| formula | space group | experiment | theory | remark | result |
|---|---|---|---|---|---|
| ZrGeO4 | I41/a | - | DFT-PBEsol | - | elastic constant C33 323.8 GPa; elastic constant C44 75.16 GPa; Poisson's ratio (Hill average) 0.319; longitudinal speed of sound in a polycrystal 7.561 km/s; transverse speed of sound in a polycrystal 3.899 km/s; elastic Debye temperature 595.3 K |
| Nb4B2SnSe | P-6m2 | - | DFT-HSE06 | - | elastic constant C33 293.1 GPa; elastic constant C44 143.6 GPa; Poisson's ratio (Hill average) 0.243; longitudinal speed of sound in a polycrystal 6.350 km/s; transverse speed of sound in a polycrystal 3.699 km/s; elastic Debye temperature 489.2 K |
| RbGeAs | P3m1 | - | PBEsol+D3 | - | elastic constant C33 53.83 GPa; elastic constant C44 22.31 GPa; Poisson's ratio (Hill average) 0.261; longitudinal speed of sound in a polycrystal 3.672 km/s; transverse speed of sound in a polycrystal 2.089 km/s; elastic Debye temperature 228.4 K |
| Ni2LaMgSb2 | P-3m1 | - | DFT-PBEsol | - | elastic constant C33 128.5 GPa; elastic constant C44 41.87 GPa; Poisson's ratio (Hill average) 0.301; longitudinal speed of sound in a polycrystal 4.574 km/s; transverse speed of sound in a polycrystal 2.442 km/s; elastic Debye temperature 301.0 K |
| BaScHg2Al2 | P-3m1 | - | DFT-HSE06 | - | elastic constant C33 84.96 GPa; elastic constant C44 29.17 GPa; Poisson's ratio (Hill average) 0.221; longitudinal speed of sound in a polycrystal 3.876 km/s; transverse speed of sound in a polycrystal 2.321 km/s; elastic Debye temperature 260.5 K |
| BiCaBaF | P4/nmm | - | BEEF-vdW | - | elastic constant C33 35.12 GPa; elastic constant C44 13.34 GPa; Poisson's ratio (Hill average) 0.287; longitudinal speed of sound in a polycrystal 2.941 km/s; transverse speed of sound in a polycrystal 1.609 km/s; elastic Debye temperature 168.1 K |
| AlScO3 | R32 | AlScO3 (perovskite, Pnma): longitudinal speed of sound = 10.08 km/s (isotropic aggregate), transverse speed of sound = 5.72 km/s (isotropic aggregate value) | DFT-PBEsol | - | elastic constant C33 320.7 GPa; elastic constant C44 103.1 GPa; Poisson's ratio (Hill average) 0.285; longitudinal speed of sound in a polycrystal 9.413 km/s; transverse speed of sound in a polycrystal 5.159 km/s; elastic Debye temperature 794.1 K |
| BiTiLaO6 | P312 | - | DFT-PBEsol | - | elastic constant C33 144.8 GPa; elastic constant C44 52.55 GPa; Poisson's ratio (Hill average) 0.340; longitudinal speed of sound in a polycrystal 5.445 km/s; transverse speed of sound in a polycrystal 2.680 km/s; elastic Debye temperature 370.3 K |
| Rh4TaMg3 | R-3m | - | DFT-PBEsol | - | elastic constant C33 286.1 GPa; elastic constant C44 72.17 GPa; Poisson's ratio (Hill average) 0.284; longitudinal speed of sound in a polycrystal 5.341 km/s; transverse speed of sound in a polycrystal 2.933 km/s; elastic Debye temperature 396.2 K |
| RuTi5 | P4/mmm | - | DFT-PBEsol | - | elastic constant C33 166.7 GPa; elastic constant C44 73.77 GPa; Poisson's ratio (Hill average) 0.308; longitudinal speed of sound in a polycrystal 6.070 km/s; transverse speed of sound in a polycrystal 3.196 km/s; elastic Debye temperature 424.0 K |
| Bi2Mn2Eu | P-3m1 | - | HSE12s | not the ground state | elastic constant C33 62.99 GPa; elastic constant C44 24.47 GPa; largest spin moment on one atom 7.070 μB; Poisson's ratio (Hill average) 0.245; longitudinal speed of sound in a polycrystal 3.119 km/s; transverse speed of sound in a polycrystal 1.811 km/s |
| AuCs2Br | R3m | - | DFT-PBEsol | - | elastic constant C33 19.98 GPa; elastic constant C44 7.97 GPa; Poisson's ratio (Hill average) 0.319; longitudinal speed of sound in a polycrystal 1.871 km/s; transverse speed of sound in a polycrystal 0.965 km/s; elastic Debye temperature 89.93 K |
| CuPtCaSi2 | I-4m2 | - | DFT-HSE06 | - | elastic constant C33 203.6 GPa; elastic constant C44 63.05 GPa; Poisson's ratio (Hill average) 0.298; longitudinal speed of sound in a polycrystal 5.155 km/s; transverse speed of sound in a polycrystal 2.767 km/s; elastic Debye temperature 358.7 K |
| Ga3Fe2Ti3 | P-62m | - | DFT-HSE06 | - | elastic constant C33 271.1 GPa; elastic constant C44 93.76 GPa; Poisson's ratio (Hill average) 0.265; longitudinal speed of sound in a polycrystal 6.299 km/s; transverse speed of sound in a polycrystal 3.562 km/s; elastic Debye temperature 487.5 K |
| NiYSi | P4/nmm | - | DFT-PBEsol | - | elastic constant C33 155.4 GPa; elastic constant C44 55.50 GPa; Poisson's ratio (Hill average) 0.273; longitudinal speed of sound in a polycrystal 5.656 km/s; transverse speed of sound in a polycrystal 3.159 km/s; elastic Debye temperature 405.3 K |
| SrMgAu2Si2 | P-3m1 | - | DFT-HSE06 | - | elastic constant C33 86.14 GPa; elastic constant C44 32.62 GPa; Poisson's ratio (Hill average) 0.274; longitudinal speed of sound in a polycrystal 4.170 km/s; transverse speed of sound in a polycrystal 2.329 km/s; elastic Debye temperature 283.0 K |
| RhV3Hf2 | R-3m | - | DFT-PBEsol | - | elastic constant C33 286.7 GPa; elastic constant C44 79.17 GPa; Drude plasma energy (mean over directions) 2.990 eV; Drude plasma energy (in the basal plane) 2.849 eV; Drude plasma energy (along c) 3.254 eV; resistivity times mean free path, ρλ (mean over directions) 18.21 10⁻¹⁶ Ω m² |
| Rb2CdF2Br2 | I4/mmm | - | BEEF-vdW | - | elastic constant C33 30.57 GPa; elastic constant C44 5.34 GPa; Poisson's ratio (Hill average) 0.287; longitudinal speed of sound in a polycrystal 2.854 km/s; transverse speed of sound in a polycrystal 1.561 km/s; elastic Debye temperature 170.4 K |
| Al3RhCa2 | R-3m | - | DFT-PBEsol | - | elastic constant C33 157.7 GPa; elastic constant C44 54.51 GPa; Drude plasma energy (mean over directions) 4.462 eV; Drude plasma energy (in the basal plane) 4.402 eV; Drude plasma energy (along c) 4.579 eV; resistivity times mean free path, ρλ (mean over directions) 14.76 10⁻¹⁶ Ω m² |
| KNaBa2Br6 | R3 | - | DFT-PBEsol | - | elastic constant C33 15.75 GPa; elastic constant C44 5.82 GPa; Poisson's ratio (Hill average) 0.358; longitudinal speed of sound in a polycrystal 2.431 km/s; transverse speed of sound in a polycrystal 1.143 km/s; elastic Debye temperature 113.7 K |
| Sn2Cd2CaSr | P3m1 | - | DFT-PBEsol | - | elastic constant C33 64.56 GPa; elastic constant C44 38.65 GPa; Poisson's ratio (Hill average) 0.217; longitudinal speed of sound in a polycrystal 3.809 km/s; transverse speed of sound in a polycrystal 2.290 km/s; elastic Debye temperature 252.0 K |
| Nb2W2Ta | I4/mmm | - | DFT-PBEsol | - | elastic constant C33 361.7 GPa; elastic constant C44 52.03 GPa; Drude plasma energy (mean over directions) 7.346 eV; Drude plasma energy (in the basal plane) 7.644 eV; Drude plasma energy (along c) 6.711 eV; resistivity times mean free path, ρλ (mean over directions) 6.492 10⁻¹⁶ Ω m² |
| WTiS3Se | P3m1 | - | rVV10 | - | elastic constant C33 55.44 GPa; elastic constant C44 8.53 GPa; Poisson's ratio (Hill average) 0.280 |
| AuPdCaP2 | I-4m2 | - | DFT-PBEsol | - | elastic constant C33 166.1 GPa; elastic constant C44 49.05 GPa; Drude plasma energy (mean over directions) 4.415 eV; Drude plasma energy (in the basal plane) 4.141 eV; Drude plasma energy (along c) 4.919 eV; resistivity times mean free path, ρλ (mean over directions) 18.98 10⁻¹⁶ Ω m² |